Hf$_2$S (dihafnium sulfide) [P6$_3$/mmc, #194], Re substitutional on Hf (ReHf), site fraction 1/16 by optB88-vdW (remark: doubtful: it includes the strain energy of another functional's geometry) => energy of substitution 1.67 eV
V3Ni [Pm-3n], W substituting for Ni, 1 in 8 by OFR2 (remark: doubtful: it includes the strain energy of another functional's geometry) => energy of substitution 0.71 eV
wurtzite cadmium(II) telluride, S substitutional on Te (STe), site fraction 1/18 by PET-OMat-S+D3(BJ) (machine-learned potential) => energy of substitution -0.50 eV
Al$_4$GaInAs$_6$ [Pm, #6], Zn substitutional on Al (ZnAl) (site 2 of 4), site fraction 1/16 by HSE06 hybrid DFT (remark: doubtful: it includes the strain energy of another functional's geometry) => energy of substitution 1.49 eV
chalcopyrite cadmium silicon diarsenide [I-42d, #122], Bi substitutional on Cd (BiCd), site fraction 1/8 by PBEsol+D3 (remark: doubtful: it includes the strain energy of another functional's geometry) => energy of substitution 2.01 eV
NiRhScY [F-43m, #216], Nb substitutional on Sc (NbSc), site fraction 1/8 by GGA-PBEsol => energy of substitution 1.43 eV
alpha-nickel(II) molybdate, Sb substitutional on Ni (SbNi) (site 2 of 2), site fraction 1/4 by r2SCAN meta-GGA (remark: doubtful) => energy of substitution 2.51 eV
WTa [P-1, #2], Zr substitutional on Ta (ZrTa) (site 3 of 4), site fraction 1/16 by GGA-PBEsol => energy of substitution 0.71 eV
Sn4GeSe5 [I4], Pb substituting for Ge, 1 in 4 by r2SCAN+rVV10 => energy of substitution -0.99 eV
Sn$_2$NiPd$_9$ [P4/mmm, #123], Al substitutional on Sn (AlSn), site fraction 1/4 by GGA-PBEsol (remark: doubtful) => energy of substitution -0.48 eV
Ir3PtGe4 [Pm], Cu substituting for Ir (site 1 of 3), 1 in 12 by GAM => energy of substitution 0.77 eV
W$_3$NbSe$_7$Te [P3m1, #156], I substitutional on Se (ISe) (site 4 of 7), site fraction 1/21 by TM (remark: doubtful: it includes the strain energy of another functional's geometry) => energy of substitution 0.19 eV